{"formula": "monoclinic Al3InO6", "sg": "Cm", "xc": "r2SCAN meta-GGA", "average electron effective mass [m_e]": 0.36}